Simulation summary

monoclinic Ir4Ti4SiGe3 (space group Pm) by r2SCAN+D3(BJ) (remark: doubtful: it includes the strain energy of another functional's geometry) -> formation energy referenced to the Pnma phases of TiIrSi and TiIrGe -2.061 meV/atom
monoclinic Ir4Ti4Si3Ge (space group Pm) by SevenNet-l3i5 (machine-learned potential) -> formation energy referenced to the Pnma phases of TiIrSi and TiIrGe -1.685 meV/atom